Calculated properties

We ran DFT-r2SCAN on Rb<sub>2</sub>LiBi (space group Cmcm, #63) and found that its electron effective mass m* is 0.14 m_0.

When AgRhS<sub>2</sub> (space group R-3m, #166) is calculated with optB88-vdW, the harmonic average of the effective mass of holes over crystal directions is 0.962 m_0.

When K<sub>2</sub>HgBrCl<sub>3</sub> (space group Cm, #8) is calculated with DFT-r2SCAN, the orientationally averaged electronic relative permittivity ε<sub>r</sub>,∞ is 2.989 and the zero-frequency electronic refractive index (directional average) is 1.729.

We ran mBJ on Li<sub>2</sub>YO<sub>6</sub>I (space group R-3, #148) (at 4 GPa) and found that its theoretical VBM–CBM gap is 4.72 eV.

We ran PET-OMat-S (machine-learned potential) on Sr2Rh3Sn (space group R-3m) and found that its elastic modulus C<sub>44</sub> is 27.52 GPa, its Poisson's ratio (Hill) is 0.327, its polycrystalline longitudinal sound velocity is 4.117 km s⁻¹, its isotropic aggregate V<sub>S</sub> is 2.087 km s⁻¹ and its Θ<sub>D</sub> (elastic) is 252.2 K.

When HfCuGa (space group P-6m2, #187) is calculated with DFT-r2SCAN, the out-of-plane (c-axis) ρλ product is 55.62 10⁻¹⁶ Ω m².

When KTaN2 (space group I-42d) is calculated with DFT-r2SCAN, the harmonic average of the effective mass of holes over crystal directions is 0.969 m_0.

When RbNbO<sub>3</sub> (space group P4mm, #99) (on the lattice of KNbO3) is calculated with sX-LDA, the theoretical VBM–CBM gap is 2.74 eV.

We ran DFT-PBEsol on TaPdZn<sub>2</sub> (space group P4/mmm, #123) and found that its Θ<sub>D</sub> (elastic) is 288.3 K.

When ZrRuPdSi2 (space group I-4m2) is calculated with DFT-r2SCAN, the out-of-plane (c-axis) ρλ product is 9.034 10⁻¹⁶ Ω m².

When Ba₂HFI₂ (space group P4̄m2) (under uniaxial strain of +1.6% in the [110] direction) is calculated with DFT-r2SCAN (remark: without LO-TO splitting), the highest phonon wavenumber at q = 0 (without LO–TO splitting) is 772 cm-1.

When Cd<sub>2</sub>HgSSe<sub>2</sub> (space group P3m1, #156) is calculated with DFT-PBEsol, the Hill-averaged shear modulus G<sub>H</sub> is 15.38 GPa, the Hill Young's modulus E<sub>H</sub> is 42.16 GPa, the elastic modulus C<sub>11</sub> is 79.86 GPa, the elastic modulus C<sub>12</sub> is 43.71 GPa, the elastic modulus C<sub>13</sub> is 39.03 GPa and the elastic modulus C<sub>33</sub> is 85.55 GPa.